Computed values

rev-vdW-DF2//r2SCAN+rVV10 gives the ligand transfer F* + BF2Cl → Cl* + BF3, which hands Cl to a top Si atom (originally bonded to 3 O and 1 F) on α-cristobalite SiO₂(101), θ(F) = 4.9 nm⁻² (surface area of 1.63 nm² per cell) (remark: not checked against measurements) an adsorption energy before reaction (negative if bound) of -0.22 eV, a ΔEr from isolated reactants to desorbed products of -0.11 eV, an energy of the adsorbed products relative to the separated reactants, before desorption of -0.32 eV and a desorption energy of the product molecule of 0.20 eV.
PBEsol at r2SCAN's lattice predicts that Si on Hf's site next to Sr on Hf's site in HfO2 in Pca21 (charge -2, C1 symmetry, local vibrational mode: the 2nd highest of 3) (remark: its lab check passed, but had no case like this) has a harmonic wavenumber of 802 cm-1.